| formula | system | method | result |
|---|---|---|---|
| aluminum nitride AlN | Si–vacancy complex (Si_Al–v_N), charge -3, spin 1/2, about Cs symmetry, nucleus: Al with 4 N at 1.81 to 1.93 Å, 3.24 Å from the atom with the most spin, mean of 2 alike | DD-PBE0 on HSE06 geometries | aluminum-27 nuclear quadrupole coupling eQV_zz/h -9.43 MHz; N↑ − N↓ in the atom's Voronoi cell -0.001 electrons |
| theta-Al2O3 | Ga–N complex (Ga_Al–N_O), charge 0, spin 1/2, on the Al site with 4 O at a mean 1.77 Å and the O site with 3 Al at a mean 1.79 Å, about C1 symmetry, nucleus: Al with 3 O at 1.75 to 1.79 Å and 1 N at 1.82 Å, 1.82 Å from the atom with the most spin | DFT-HSE06 | aluminum-27 nuclear quadrupole coupling eQV_zz/h 5.03 MHz; η_EFG 0.38; N↑ − N↓ in the atom's Voronoi cell 0.005 electrons; site-projected net spin of s character (PAW sphere) -0.004 electrons; site-projected net spin of p character (PAW sphere) -0.004 electrons; N_d↑ − N_d↓ in the atom's PAW sphere 0.004 electrons |